compound, space group, system, method, remark, result
bond-breaking step that turns adsorbed CH2N into adsorbed HCN plus hydrogen adatom on Al/Ir-terminated IrAl(110), -, -, optB88-vdW//rev-vdW-DF2, the same calculation in rev-vdW-DF2 missed its lab check, energy barrier for the surface reaction from the adsorbed initial state 1.25 eV
rutile TiO2 with 1 Si for Ti in 8 formula units, -, "(110) film at -2% biaxial strain, space group C2/m", DD-PBE0 on r2SCAN+rVV10 geometries, not checked against measurements; for one orientation of the dopants, computed E_g 3.3 eV
aqueous [Ti(H3SiO4)(OH)5]²⁻ ion, -, "octahedral, singlet, ligand bound by 1 O, protonated at O ×3; ligand, in any protonation state: silicate", ωB97M-V/SMD//B3LYP-D4 with no outer waters, -, IAO charge on Ti 1.48 e; IAO charge on the H3SiO4 ligand -0.80 e; mean partial charge per coordinated hydroxide in the intrinsic atomic orbital basis -0.54 e; IAO charge on the most positive H 0.416 e
CH2OH(ads) on PhEt/Ru(0001) (PhEt coverage 1.3 nm⁻²), -, "1.59 nm² cell, PhEt: ethylbenzene", r2SCAN+rVV10//rev-vdW-DF2, the same calculation in rev-vdW-DF2 missed its lab check on clean surfaces, "E_form (ref. CH4(g), H2O(g), H2(g)) 0.81 eV"
the gas-phase dissociation Mg(NEtMe)(OH)⁻ → Mg(OH) + NEtMe⁻, -, -, ωB97M-V//ωB97X-D3(BJ), not checked against measurements, ΔE of dissociation at 0 K 2.61 eV
Heusler ScNi2Sn, Fm-3m, relaxed using the r2SCAN functional, r2SCAN + Boltzmann transport with a constant mean free path, this method missed its lab check, "ordinary R_H (295 K, B → 0) 2.02 ×10⁻¹⁰ m³/C"
the gas-phase ion-pair formation e⁻ + B(allyl)Cl2 → B(allyl)Cl⁺ + Cl⁻ + e⁻, -, -, r2SCAN-D4//ωB97X-D3(BJ), not checked against measurements, reaction threshold energy from thermochemistry at 0 K 8.11 eV
clean Rh(111), -, "reaction aniline → NHPh* + H* (by N-H scission), 0.99 nm² supercell", r2SCAN+rVV10, r2SCAN+rVV10's magnetism here may be an artefact, d_TS(N–H) of the bond cleaved in the reaction 1.45 Å; lower limit of the transition-state imaginary frequency 1159 cm^-1; ZPE contribution to the energy of the transition state measured from the separated reactants -0.24 eV
gaseous Si(OMe)3(OAc)⁺, -, "doublet, cation of: (acetato)trimethoxysilane", ωB97X-D3(BJ), -, min. Si-O distance (centre to ligand) 1.583 Å; longest center-to-ligand Si–O distance 2.822 Å; smallest angle between two Si–O bonds at the same Si atom 48 deg; ∠(O–Si–O)_max 140 deg
the gas-phase reaction PdCp(allyl) → Pd(allyl) + Cp, -, -, a collision-limit estimate on CCSD(T)//PBE0-D3(BJ), not checked against measurements, log10 of the upper-bound first-order rate constant (s⁻¹) in the high-pressure limit at 200 °C -17.7; log10 of the upper-bound first-order rate constant (s⁻¹) in the high-pressure limit at 300 °C -11.0; log10 of the upper-bound first-order rate constant (s⁻¹) in the high-pressure limit at 400 °C -6.3
β-Si3N4(0001) with 6.0 NH2/nm² and 6.0 NH/nm², -, "band of the bend of NH bonded to two Si (the higher in wavenumber of 2 such; 2 modes per cell) at the reacting site before the step N-H* + MoCl5 → N-MoCl4* + HCl, cell area 1.5 nm²", GGA-PBEsol, not checked against measurements, IR intensity per cell with the field normal to the surface 18 km/mol
fluorinated monoclinic HfO2(-111) surface (18.3 F/nm²), -, "surface Hf atom (bonded to 4 F and 4 O; 2.3 Å below the adsorbate-free surface's top heavy atom) beside intact adsorbed MeOH, surface coverage 0.76 nm⁻²", r2SCAN+rVV10, "the surface is metastable, as it has a lower form; a bond of the surface opens", d_min(Hf–F) 1.94 Å; d_max(Hf–F) 2.22 Å; d_min(Hf–O) 2.08 Å; d_max(Hf–O) 2.35 Å
interstitial Al in amorphous Y2O3, -, "q = +3, midgap Fermi level, mean over the most stable site in each supercell", DD-PBE0 on r2SCAN geometries, not checked against measurements; a learned potential made the glass; the glass settled further in some cells, insertion energy relative to an isolated Al atom -7.70 eV
"unsupported w-GaN(0001) film (P6_3mc, 10 cation layers)", -, "2×2 cell (35 Å²), adsorbed ion pairs at 3 per cell, F⁻ on the positive face, H⁺ on the negative face", r2SCAN+rVV10, not checked against measurements, "surface stress f_xx (x along the 6.37 Å cell edge, tensile > 0) 1.24 N/m; diagonal component of the surface stress tensor perpendicular to the 6.37 Å lattice vector (tension taken as positive) 1.24 N/m; magnitude of the surface shear stress along the 6.37 Å cell edge 0.00 N/m"
the reaction AlHF2* → AlHF* + F* on Al/Rh-terminated RhAl(110), -, -, rev-vdW-DF2, this method puts whole depositions too far uphill; a bond is so stretched that an adsorbate may be little more than its pieces, energy of reaction with all species adsorbed separately 0.82 eV
gaseous LaMeCl2⁻, -, "doublet, anion of: dichloro(methyl)lanthanum", ωB97X-D3(BJ), -, Hirshfeld charge on La 0.25 e; Hirshfeld partial charge on the methyl (Me) ligand -0.40 e; charge on each chlorine atom by Hirshfeld partitioning -0.42 e; Hirshfeld spin on La 0.94; CH3 spin population (Hirshfeld) 0.03; Hirshfeld spin on each Cl 0.01